(010)-oriented BaCoMnGe2 surface (#43), 8.0 Å thick by PBE (remark: doubtful) → near-Fermi-level density of states (DOS, window half-width ≈ 0.2 eV) 0.716 states/eV per atom, spin polarization near the Fermi level -15.27 %, largest local magnetic moment (spin contribution) 3.481 Bohr magnetons
(110)-oriented rocksalt lanthanum monoarsenide surface (#225), 19.7 Å thick by PET-OMAD-S (machine-learned potential) → γ_surf 0.90 J/m2
CsAlS2 (#15) by SCAN → orientationally averaged effective hole mass (harmonic average) 1.918 m₀
V6GaSi (#200) by PBE → largest local magnetic moment (spin contribution) 0.171 Bohr magnetons
HfZr4N5 (#166), neutral hafnium on the zirconium site (Hf_Zr) (site 1 of 2), 30-atom supercell, referenced to the pure elements by PET-OMat-S (machine-learned potential) → formation energy E_f -0.04 eV
Ta3TiC4 (#221) by PBE → cell length a 4.448 Å
(11-20)-oriented TlAlPAs surface (#156), 10.3 Å thick by PBE+D3 (remark: doubtful: it includes the strain energy of another functional's geometry) → γ_surf 0.48 J/m2
W2Mo (P-3m1), (10-10) surface, 15.4 Å film by SevenNet-0 (machine-learned potential) → γ_surf 4.35 J/m2
LuInGaAlO6 (#8) by PBE (remark: doubtful) → orientationally averaged effective hole mass (harmonic average) 2.442 m₀
Ga2TeSe (P-6m2), neutral Ga vacancy (next to 1 Ga and 3 Se), 32-atom cell, from the pure elements by vdW-DF2 (remark: doubtful: it includes the strain energy of another functional's geometry) → formation energy E_f 1.85 eV
(001)-oriented wolframite-type scandium orthotantalate surface, 5.1 Å thick by PBEsol → γ_surf 1.32 J/m2
Mo4SSe3Te4 (P3m1), Sb substituting for Te (site 4 of 4), 1 in 12 by LDA (remark: doubtful: it includes the strain energy of another functional's geometry) → ΔE_sub 1.01 eV
Ge6S3Se2Te (#156), neutral tellurium on the sulfur site (Te_S) (site 2 of 3), 36-atom supercell, referenced to the pure elements by PBE (remark: doubtful: it includes the strain energy of another functional's geometry) → formation energy E_f 0.83 eV
Co2GeSi (#4) by PBEsol (remark: doubtful: it includes the strain energy of another functional's geometry) → heat of formation -0.49 eV per atom
(010)-oriented orthorhombic magnesium germanium nitride surface, 10.0 Å thick by PBE (remark: doubtful: it includes the strain energy of another functional's geometry) → γ_surf 1.69 J/m2
RbCd4As3 (#166), silicon dopant on an arsenic site (Si_As) (8-fold site), 1 in every 12 substituted by MACE-MPA-0 (machine-learned potential) → ΔE_sub 1.06 eV
TiNbRu4Al2 (R-3m), (10-10) surface, 3.7 Å film by WC → work function Φ 3.98 eV
(010)-oriented Cu2ClBr surface (#26), 6.6 Å thick by PBEsol → γ_surf 0.02 J/m2
1T-Nb2CS2 (P-3m1), sheet, 1 layer by LDA → work function Φ 5.78 eV
(11-20)-oriented TlIn2P3 surface (#156), 6.3 Å thick by HSEsol → valence band maximum below the vacuum level 5.52 eV
Hf4CN3 (#221) by WC → near-Fermi-level density of states (DOS, window half-width ≈ 0.4 eV) 0.264 states/eV per atom
HfZr5N6 (P-6m2), C substituting for N (site 1 of 3), 16.7% C by r2SCAN → near-Fermi-level density of states (DOS, window half-width ≈ 0.4 eV) 0.246 states/eV per atom
BaCu2As2 (#139) by PBE+D3(BJ) → theoretical electronic band gap 0.00 eV
strontium cerium oxide (SrCeO3) (#156), (11-20)-oriented surface, 3.8 Å thick by HSE06 → CBM depth below vacuum 1.52 eV
(11-20)-oriented RhCo surface (#166), 7.8 Å thick by PBEsol → γ_surf 2.58 J/m2
Mg (Fm-3m), (001) surface, 20.3 Å film by MEAM (force field) → γ_surf 0.80 J/m2; vs lab value: Mg (P63/mmc): mean surface energy = 0.79 J/m²
Cd4Se3Te (Cm), As substituting for Se (site 2 of 3), 1 in 12 by TPSS (remark: doubtful: the moment doesn't fit the electron count, so bands are partly filled on this k-mesh) → theoretical largest spacing between adjacent energy levels near the Fermi level 0.535 eV, theoretical occupied-unoccupied gap 0.000 eV
GaBP2 (#115) by PBEsol → average volume per atom 15.5 Å³/atom
IrCoCu2Al4 (#35), neutral aluminum vacancy (V_Al) (site 3 of 3), 32-atom supercell, referenced to the pure elements by MACE-MPA-0 (machine-learned potential) → formation energy E_f 2.61 eV
Mg3CdZn4Se8 (#156) by PET-MAD-S 1.6 (machine-learned potential) → Voigt–Reuss–Hill shear modulus 21.33 GPa, VRH-averaged elastic modulus E 56.39 GPa, C11 82.28 GPa, C12 38.84 GPa, C13 33.76 GPa, C33 98.73 GPa
(11-20)-oriented In4GaAs4Sb surface (#160), 8.6 Å thick by LAK → CBM depth below vacuum 3.76 eV
(100)-oriented PbFCl-type BaFCl surface, 8.9 Å thick by HSE06@PBE → theoretical electronic band gap 6.38 eV